Computed values

Crystal, Case, Functional, Remark, Segregation energy from a substitutional site in bulk Mo (negative if bound) [eV]
Sb-decorated bcc Mo Σ3(110) twist GB, "substituting on the most compressed Mo site, one solute atom per 0.84 nm²", DFT (r2SCAN), this method missed its lab check, 0.09